Calculated properties

GaMo2ScB4 [P-6m2]; DFT (r2SCAN); density 6.67 g/cm³; energy above competing phases 65 meV/atom; cohesive energy 5.96 eV/atom; states at Fermi level 0.28 per eV per atom